## Cu$_{2}$GeSSe$_{2}$ (Cmc2$_{1}$)
PET-MAD-S 1.6 (machine-learned potential) results
enthalpy of formation: -0.32 eV per atom

## rhombohedral ZrTiHfS3Se3 (R3)
r2SCAN+D3(BJ) results
enthalpy of formation: -1.62 eV per atom

## C$_{2}$Cl$_{4}$N$_{3}$Sb (Cmcm)
rVV10 results
enthalpy of formation: -0.06 eV per atom

## YAg$_{2}$In$_{2}$ (I4/mmm)
HSE06 results
enthalpy of formation: -0.27 eV per atom